Computed values

At the r2SCAN molecular dynamics level, the recoil ejection of SiCl from the surface of (111)-oriented Si slab terminated with one H per top atom and then given 7.8 Cl-for-H substitutions per nm² (SiCl with 3 Si-Si bonds to the surface given 8.435 eV of translational energy straight out along the normal, its Si starting 2.06 Å under the highest atom, single run in a 1.15 nm² cell at 0 K) shows a SiCl displacement along the outward normal at t = 140.08 fs of 3.51 angstrom and a SiCl displacement along the outward normal at t = 181.07 fs of 4.02 angstrom.